Q: What does transition-state theory on rev-vdW-DF2//r2SCAN+rVV10 give for (benzene)(1,3-cyclohexadiene)ruthenium adsorbed on a full inhibitor layer of (dimethylamino)trimethylsilane (bound by SiMe3(NMe2) → SiC5H14N* + ½ H2; 1.9 per nm²) on clean Ru(0001) (1.57 nm² cell) (remark: not checked against measurements; with estimated vibrations)?
A: The log10 of the rate coefficient for molecular desorption in s⁻¹ at 150 °C is 12.8.

Q: What does transition-state theory on rev-vdW-DF2//r2SCAN+rVV10 give for Mo(CO)6 adsorbed on amorphous SiO2 with 4.1 Si-CH3 per nm² (1.45 nm² cell) (remark: not checked against measurements; one patch of a glass that a learned potential made; the slab may have a lower form)?
A: The log10 of the rate coefficient for molecular desorption in s⁻¹ at 150 °C is 12.6.